Computed values

crystal & space group & functional & width of hyperbolic range [eV] & mean interband ε2 from 800 to 2500 nm \\
\hline
La2Ag & I4/mmm & r2SCAN meta-GGA & 0.00 & 34 \\
tetragonal Au1 Ir3 La2 Sn4 & #115 & r2SCAN meta-GGA & 0.00 & 37 \\
tetragonal Mg4 Zn3 & #139 & r2SCAN meta-GGA & 0.00 & 56 \\
BaMgIn2Ga & I-4m2 & r2SCAN meta-GGA & 0.00 & 28 \\
Sr2Ni3Ge2 & Pmma & r2SCAN meta-GGA & 0.04 & 28 \\
orthorhombic Ag1 Ga1 Y2 & #38 & r2SCAN meta-GGA & 0.00 & 34 \\
Ni2RuRh & I-4m2 & r2SCAN meta-GGA & 0.00 & 86 \\
Sc2OsGa & P4/mmm & r2SCAN meta-GGA & 0.07 & 12 \\
tetragonal Bi4 Pt1 Rh3 Sr2 & #115 & r2SCAN+rVV10 & 0.00 & 32 \\
SrPdCuAs2 & P4/nmm & r2SCAN meta-GGA & 0.00 & 32 \\
orthorhombic Nb3 Ta2 W3 & #71 & r2SCAN meta-GGA & 0.00 & 32 \\
Mg3Ir3CuGa2 & P-62m & r2SCAN meta-GGA & 0.00 & 28 \\
monoclinic Cu5 S2 Te2 & #12 & r2SCAN meta-GGA & 0.29 & 13 \\
Ba2Pt4InBi3 & P-4m2 & r2SCAN+rVV10 & 0.00 & 29 \\
tetragonal Mg14 Sc1 Y1 & #123 & r2SCAN meta-GGA & 0.00 & 61 \\
rhombohedral Cu6 Zn1 & #148 & r2SCAN meta-GGA & 0.00 & 8.2 \\
tetragonal Ag3 Al4 Ca2 Mg1 & #115 & r2SCAN meta-GGA & 0.00 & 24 \\
orthorhombic Al1 Au1 Nb4 & #65 & r2SCAN meta-GGA & 0.00 & 44 \\
orthorhombic Mo4 V1 W3 & #47 & r2SCAN meta-GGA & 0.00 & 28 \\
orthorhombic Ag4 Al1 Zn8 & #25 & r2SCAN meta-GGA & 0.00 & 55 \\
Y5ZnAl4 & P4/mmm & r2SCAN meta-GGA & 0.00 & 20 \\
orthorhombic Hf4 In3 Zr4 & #71 & r2SCAN meta-GGA & 0.00 & 35 \\
orthorhombic Ag7 Ga2 Zn3 & #69 & r2SCAN meta-GGA & 0.00 & 45 \\
tetragonal Co1 La2 Mg1 Sr1 & #123 & r2SCAN meta-GGA & 0.00 & 34 \\
Ca2AgAu & Amm2 & r2SCAN meta-GGA & 0.00 & 27 \\
orthorhombic Au1 La3 Rh1 & #63 & r2SCAN meta-GGA & 0.00 & 43 \\
orthorhombic Pd1 Pt14 Sb1 & #65 & r2SCAN meta-GGA & 0.00 & 51 \\
rhombohedral As1 Cu6 & #166 & r2SCAN meta-GGA & 0.00 & 28 \\
rhombohedral Cu1 Pd1 Sr1 Zn1 & #160 & r2SCAN meta-GGA & 0.00 & 27 \\
Mg3Ni2Rh & P-3m1 & r2SCAN meta-GGA & 0.00 & 40 \\
rhombohedral Ag7 Mg2 Sr3 & #166 & r2SCAN meta-GGA & 0.00 & 49 \\
tetragonal Ca1 Pt4 Sn3 Sr2 & #115 & r2SCAN meta-GGA & 0.00 & 34 \\